Calculated properties

Formula	Space group	System	Functional	Remark	Result
α-quartz SiO2(0001) with 9.7 geminal silanols per nm²	-	etch step (*O)2SiF2 + HCl(g) + NH3(g) → (*O)SiClF2 + *OH + NH3(g) (HCl breaking the Si-O back bond, with NH3 as the proton's relay), 1.44 nm² cell	RPBE//r2SCAN+rVV10	r2SCAN+rVV10 missed its lab check on barriers; a higher saddle may lie on the way; a proton is already shared or passed in the adsorbed state; the saddle covers only a later part of the step	activation barrier (from the adsorbed state) 2.16 eV
Au on Si's site near the interface of pseudomorphic Si0.75Ge0.25 on Si(001)	-	d = 2.0 Å into Si from interface 1, 4 bonded Si neighbours	HSE06	one site in one model	net spin moment (charge state +1) 0.00 μB; length of the Au atom's shortest bond, to Si (charge state +1) 2.412 Å; intrinsic atomic orbital (IAO) charge of the Au atom (charge state +1) 0.62 e
monoclinic hafnium dioxide	-	oxygen-site vacancy complexed with a tungsten atom occupying a hafnium lattice site, +2 charge state, total spin 1, O site with 3 bonds to Hf averaging 2.08 Å, approximate point group C1	PBEsol on HSE06 geometries	-	net spin on all the Hf atoms 0.21 electrons; net spin on all the O atoms 0.57 electrons; net spin on all the W atoms 1.22 electrons
cation–anion co-doped tetragonal Hf$_{0.5}$Zr$_{0.5}$O$_2$ (P42/nmc) with Al on 6.25% of cation sites and Cl on 3.12% of anion sites	-	zero external stress, random alloy modelled by one Hf$_{15}$Zr$_{15}$Al$_2$O$_{62}$Cl$_2$ SQS	HSE06	not checked against measurements; the tetragonal cell is distorted, and is tetragonal only on average	shortest edge of the pseudocubic cell 5.095 Å; middle edge of the pseudocubic cell 5.095 Å; longest edge of the pseudocubic cell 5.266 Å
clean Ge(001) 2×1	-	reaction H2Se(g) → SeH* + H* (dissociative adsorption) at neighbouring atoms of two dimers in one row (bare Ge and bare Ge), surface supercell of 2.56 nm²	RPBE//r2SCAN+rVV10	not checked against measurements	adsorption energy before reaction (negative if bound) -0.32 eV; reaction energy (from the separated reactants to the product) -1.02 eV
gaseous AlH(NMe2)	-	name: (dimethylamido)hydridoaluminium	binary-encounter-Bethe (BEB) theory on G0W0 levels//ωB97X-D3(BJ)	not checked against measurements	total electron-impact ionization cross section at 8 eV 0.0223 Å²; total electron-impact ionization cross section at 10 eV 0.614 Å²; total electron-impact ionization cross section at 12 eV 1.33 Å²; total electron-impact ionization cross section at 15 eV 2.78 Å²; total electron-impact ionization cross section at 20 eV 5.66 Å²; total electron-impact ionization cross section at 30 eV 9.47 Å²
luzonite Ga$_{0.75}$Al$_{0.25}$As	P$\bar{4}$3m	interstitial palladium atom, atomically ordered alloy	DD-RSH-CAM	a lower state may be missing; this method missed its lab check	highest stable charge 1 e; lowest stable charge 0.00 e
reaction Rh(cod)(Cp)* → Rh(Cp)* + cod* on Rh(211) precovered with 11.2 H per nm²	-	1.78 nm² cell, cod: 1,5-cyclooctadiene	harmonic transition-state theory on rev-vdW-DF2	this method missed its lab check on clean surfaces' barriers; DFT didn't follow the whole path; may be too fast, as any rise to the separated fragments isn't counted	log10 of the reaction probability per collision from the gas (300 °C, if the layer doesn't block it) -0.1
Re3 cluster on freestanding monolayer MoS$_2$ with one in 16 top S atoms missing	-	prior to any reaction with the substrate	rev-vdW-DF2	the same calculation in r2SCAN+rVV10 missed its lab check; rests on an intact structure that is metastable against reacting with the surface; the flat form isn't level	energy of the heaped or upright form less the flat-lying form 0.09 eV
α-Al2O3	R-3c	Ca on Al's site next to F on O's site, charge -1, spin 1/2, about C1 symmetry, nucleus: O with 4 Al at 1.86 to 1.99 Å, 1.88 Å from the atom with the most spin	r2SCAN on HSE06 geometries	this charge is never the stable one	quadrupole coupling eQVzz/h of ¹⁷O 1.98 MHz; net spin on the atom (in its Voronoi cell) 0.066 electrons
additional O atom in a-W$_{64}$B$_{20}$N$_{16}$	-	mean over sampled cells, zero-point vibrations neglected	r2SCAN	not checked against measurements; a most stable site has a host atom moved to another place, and a lower one may have been missed; a learned potential made the glass	solution energy at the most stable site (per atom, from triplet O2 gas) -2.69 eV
amorphous In-Ga-Zn oxide (In:Ga:Zn = 10:1:1)	-	H atom (neighbours Ga at 1.63 Å (which has 4 O); nearest O at 2.56 and 2.61 Å) at interstitial H (charge -1; as H on metal; nearest metals Ga at 1.6 Å, In at 2.9 Å, In at 3.1 Å, Zn at 3.2 Å and In at 3.3 Å)	LAK on r2SCAN geometries	such values missed their lab check, which had only other elements; a learned potential made the glass; the structure isn't a minimum in HSE06; usually not the lowest form at this charge	quadrupole coupling C_Q of ²H 0.061 MHz; field-gradient asymmetry η 0.04
reaction Mo(CH2CHCH2)Cp(CO)2* + O* → Mo(CH2CHCH)Cp(CO)2* + OH* on Mo(110) precovered with 4.6 O per nm²	-	A = 1.75 nm²	r2SCAN+rVV10//rev-vdW-DF2	the same calculation in rev-vdW-DF2 missed its lab check on clean surfaces' barriers; the clean surface's cell may differ in width; it binds differently on the clean surface	energy of the transition state less that on the clean surface, both relative to the gas 0.26 eV
a single N adatom on Ir(110)	-	-	transition-state theory on RPBE with PBEsol's prefactor	the same calculation in r2SCAN+rVV10 missed its lab check on barriers	rate per path of hopping in the easiest direction (25 °C) 0.00089 s⁻¹; rate per path of hopping in the easiest direction (100 °C) 1.7 s⁻¹; rate per path of hopping in the easiest direction (250 °C) 9000 s⁻¹; rate per path of hopping in the easiest direction (400 °C) 1.1e+06 s⁻¹
zinc blende gallium monoarsenide	-	interstitial hydrogen atom complexed with a magnesium atom occupying a gallium lattice site, charge -1, spin 1/2, about Cs symmetry, nucleus: As with 3 Ga at 2.41 to 2.42 Å, 1 H at 2.55 Å and 1 Mg at 2.55 Å, 2.55 Å from the atom with the most spin	HSE06	this charge is never the stable one; not fully relaxed; the isotropic part lacks core polarization; in a test radical the isotropic part was over 25% off the all-electron value	principal ⁷⁵As hyperfine value (smallest in size) 137 MHz; principal ⁷⁵As hyperfine value (middle in size) 146 MHz; principal ⁷⁵As hyperfine value (largest in size) 152 MHz
free-standing rutile (P42/mnm) SnO$_2$(110) slab with 6 cation layers	-	bare 2×1 supercell of 43 Å² with 1 Ge substituting for Sn, dopants in cation layer 2 from the surface	r2SCAN+rVV10	not checked against measurements; the k-mesh can miss a band edge	ionisation energy (face near the dopants) 7.84 eV; ionisation energy (far face) 7.76 eV; electron affinity (face near the dopants) 6.54 eV; electron affinity (far face) 6.45 eV; computed band gap (counting any surface states) 1.3 eV